First-principles data

At the rev-vdW-DF2 level, an ordered monolayer of the carboxylic acid C11H5F17O2 (R-COOH → RCOO* + ½ H2, R = 1H,1H,2H,2H-perfluorodecyl) on pristine (110) facet of W (remark: this kind of calculation missed its lab check; at one density or more, a carboxylate has bent over, and binds through its carbon too) shows a packing density with the lowest energy per molecule (out of 2.36, 2.83 and 3.54) of 3.54 molecules/nm².
At the HSE06 on r2SCAN geometries level, an O atom (bonded to 4 In; 2.82 Å from the defect) at interstitial H (charge +1; as a hydroxyl; nearest metals In at 2.5 Å, In at 2.6 Å, In at 2.8 Å, In at 2.9 Å and In at 2.9 Å) in amorphous In-Ga-Zn oxide (In:Ga:Zn = 10:1:1) (remark: such values missed their lab check; a learned potential made the glass; the structure isn't a minimum in HSE06; includes a lasting rearrangement of the glass) shows a quadrupole coupling C_Q of ¹⁷O of -2.82 MHz.
At the rev-vdW-DF2//r2SCAN+rVV10 level, the reaction O-AlBr2* + H → O-AlBr* + HBr (ligand's removal by a hydrogen atom; following O-H* + AlBr3 → O-AlBr2* + HBr; the grafted Al is bonded to one O and one OH of the surface) on OH-terminated α-cristobalite SiO2(101) with 4.9 OH nm⁻² as single silanols (periodic cell with a 1.63 nm² cross section) (remark: not checked against measurements) shows an activation barrier (from the adsorbed state) of 0.45 eV, a transition-state energy (relative to the separated reactants) of 0.34 eV, a reverse barrier (from the adsorbed products) of 0.04 eV and an overall barrier (largest rise from any state to a later one, desorption included) of 0.73 eV.
At the HSE06+D3(BJ)//r2SCAN+rVV10 level, Ru_6 on clean monoclinic HfO2(-111) (no chemical reaction with the support) (remark: the same calculation in r2SCAN+rVV10 missed its lab check; the program warned about an electronic state) shows an energy of the heaped or upright form less the flat-lying form of -0.94 eV.
According to PBE0-D4//rev-vdW-DF2, crystalline BeCl2 (chain structure, space group Ibam, 2 formula units per primitive cell) (remark: the same calculation in rev-vdW-DF2 missed its lab check on differences between like compounds; melting and decomposition are ignored) has a log10 of the vapor pressure in Pa (25 °C) of -9.9, a log10 of the vapor pressure in Pa (250 °C) of 0.4, a log10 of the vapor pressure in Pa (300 °C) of 1.6, a log10 of the vapor pressure in Pa (350 °C) of 2.6 and a sublimation temperature at a vapor pressure of 1 Torr of 598 K.
At the rev-vdW-DF2 level, the reaction Co(acac)3(g) + SiH3CH3(g) → CoSi(s) + 13/5 CH2CCHCCH(g) + 3 CO2(g) + 83/10 H2(g) (acac: acetylacetonate) (remark: this method missed its lab check, putting depositions too far uphill) shows an electronic reaction energy of 12.69 eV, a reaction free energy with each gas at 1 bar (200 °C) of 2.69 eV, a reaction free energy with each gas at 1 bar (300 °C) of 0.99 eV and a reaction free energy with each gas at 1 bar (400 °C) of -0.72 eV.
According to r2SCAN+rVV10, a free-standing Hf0.5Zr0.5O2 slab (parent phase: antipolar orthorhombic Pbca, orientation: (011), cation layers: 8) (bare slab with cations ordered in alternating Hf and Zr planes, Miller indices for a 10.0 × 5.2 × 5.1 Å cell) (remark: not checked against measurements; the k-mesh can miss a band edge) has an ionisation energy (face with the higher vacuum level) of 6.65 eV, an ionisation energy (face with the lower vacuum level) of 6.60 eV, an electron affinity (face with the higher vacuum level) of 2.40 eV, an electron affinity (face with the lower vacuum level) of 2.34 eV and a calculated band gap (counting any surface states) of 4.25 eV.
According to DFT-r2SCAN, the Σ31 (7-32)[11-2] symmetric tilt grain boundary in fcc Rh has a shortest Rh-Rh distance of 2.40 Å.